Calculated properties

wurtzite-type Al₀.₇₅Y₀.₂₅N(0001) capacitor with Si-terminated CoSi₂(111) electrodes at zero bias, 8 cation planes thick, ordered alloy with zigzag chains of the rarer cation, fluorite-type CoSi2 strained to fit the film, abrupt single-domain model, at the interface that the polarization points away from / r2SCAN+rVV10 (remark: not checked against measurements; an electrode reconstructed) / areal number density of film Al to electrode Si contacts: 5.4 per nm² / d_min(Al_film–Si_electrode): 2.73 Å / interatomic distance averaged over Al(film)···Si(electrode) contacts: 2.75 Å / areal number density of film Y to electrode Si contacts: 5.4 per nm² / d_min(Y_film–Si_electrode): 2.84 Å / interatomic distance averaged over Y(film)···Si(electrode) contacts: 3.18 Å